At the r2SCAN level, V_Al–V_Mo complex in Al8Mo3 [C2/m, No. 12] (beta = 101°) (remark: not checked against measurements; a lower path may exist; uses lower magnetic states in which it wasn't relaxed) shows a pressure derivative of the migration enthalpy, ∂Hm/∂p, for hops along c of 5.5 Å³, an attempt frequency ν* along the c axis (Vineyard) of 28 THz and a magnitude of the imaginary frequency at the saddle point along c of 3.2 THz.
At the r²SCAN-D4//ωB97X-D3(BJ) level, the gas-phase dissociative electron attachment e⁻ + IrOBr → IrO + Br⁻ (remark: not checked against measurements; a ground state's spin is unsure) shows a 0 K thermochemical limit for the reaction of 0.44 eV.